formula  space group  system  theory  remark  result
Ru2PtCuAl2  P4/mmm  (110) surface, 4.3 Å film  GGA-PBEsol  -  work function 4.63 eV
h-yttrium indium oxide  -  -  DFT-LDA  doubtful: it includes the strain energy of another functional's geometry  formation energy -2.96 eV/atom
SbSe<sub>2</sub>  No. 12  two-dimensional structure, 1 monolayer  r²SCAN+D4  -  ionization energy 5.24 eV
TaTiRu<sub>6</sub>  No. 25  -  SevenNet-0 (machine-learned potential)  -  formation energy -0.24 eV/atom
Nb<sub>2</sub>Se  No. 12  (100) surface plane, 20.8 Å thin film  HSE06 hybrid DFT  -  work function 3.92 eV
vacancy-ordered double perovskite cesium hafnium bromide  -  (111) surface plane, 12.4 Å thin film  GGA-PBEsol  -  ionization energy 6.25 eV
La<sub>4</sub>GeSb  -  slab cut parallel to the (001) plane, slab thickness of about 9 Å, surface indexed in the ordered cell  DFT-LDA  -  work function 3.82 eV
Sc3Zr  P4/mmm  (110) surface, 9.0 Å film  HSE06 hybrid DFT  doubtful: it includes the strain energy of another functional's geometry  surface energy 1.21 J/m2
La<sub>2</sub>Rh<sub>4</sub>InSn<sub>3</sub>  No. 115  -  r2SCAN meta-GGA  -  density of states within about 0.4 eV of the Fermi level 0.646 states/eV per atom
Na2PdH6  Fm-3m  -  r²SCAN+rVV10  -  theoretical band gap 3.13 eV
Ag<sub>3</sub>In<sub>2</sub>Sn<sub>2</sub>  No. 12  (110) surface plane, 9.0 Å thin film  rev-vdW-DF2  -  work function 4.38 eV
Ti<sub>5</sub>NbAl<sub>6</sub>  No. 71  neutral aluminum monovacancy (next to 4 Al, 1 Nb and 7 Ti), 36-atom supercell, elemental reference states  HSE06 hybrid DFT  doubtful: it includes the strain energy of another functional's geometry  formation energy 3.27 eV
TaCo  No. 63  (110) surface plane, 12.7 Å thin film  r²SCAN+SOC  -  work function 4.16 eV
GaAl2B2N5  Imm2  (010) surface, 14.3 Å film  GGA-PBEsol  -  surface energy 2.92 J/m2
Nb<sub>5</sub>WMn<sub>4</sub>  No. 123  (101) surface plane, 12.0 Å thin film  HSE06 hybrid DFT  -  work function 4.08 eV
monoclinic In₂SSeTe  Cm  2D sheet, 2-layer slab  rev-vdW-DF2  -  density of states within about 0.2 eV of the Fermi level 0.151 states/eV per atom